According to HSE06 hybrid DFT, CH₃CoNa₃O₇P₂ [P2₁/m] has a theoretical least direct gap of 4.70 eV. At the r2SCAN+rVV10 level, PHF4 [P21/c] shows a theoretical least direct gap of 8.24 eV. At the HSE06 hybrid DFT level, SrBi₂OsO₈ [Cmmm] shows a theoretical least direct gap of 0.75 eV, a theoretical band gap with spin-orbit coupling of 0.51 eV and a theoretical least direct gap with spin-orbit coupling of 0.72 eV. According to HSE06 hybrid DFT, CaY₂Se₂S₂ [P2/m] has a theoretical least direct gap of 2.35 eV and a theoretical band gap with spin-orbit coupling of 2.33 eV.